First-principles data

Formula	Space group	Case	Method	Remark	Result	measured
NpOSe	P4/nmm, #129	arsenic atom occupying a selenium lattice site (As(Se)), 1 in 8	DFT (PBEsol)	-	ΔE_sub 1.61 eV	-
BaLaZn2Si2	P-3m1	(11-20) surface, 6.4 Å film	DFT (PBEsol)	doubtful	electronic density of states near the Fermi level (within about 0.2 eV) 0.714 states/eV per atom	-
ZrTi₂NbN₄	P4mm, #99	tin atom occupying a titanium lattice site (Sn(Ti)) (site 1 of 2), 1 in 8	HSE12s	-	electronic density of states near the Fermi level (within about 0.4 eV) 0.325 states/eV per atom	-
C15 NbCo2	Fd-3m	-	DFT (PBEsol)	-	computed E_gap 0.00 eV	band gap = 0 eV (MgCu2 type, a metal, no gap)
ZrMnPt₂	I4/mmm, #139	aluminum atom occupying a platinum lattice site (Al(Pt)), 1 in 16	DFT (PBEsol)	-	ΔE_sub 0.64 eV	-
W2MoGe3Si3	Cm	neutral Si vacancy (next to 3 Ge, 2 Mo, 2 Si and 3 W), 27-atom cell	DFT (PBEsol)	-	electronic density of states near the Fermi level (within about 0.4 eV) 0.360 states/eV per atom	-
La₃Pt₄Zn₂Cd₂	Imm2, #44	-	r2SCAN meta-GGA	-	enthalpy of formation -0.91 eV/atom	-
Lu₂TlF₇	Cmmm, #65	(100) face, 10.3 Å film	HSE06 hybrid DFT	-	E_surf 0.37 J m-2	-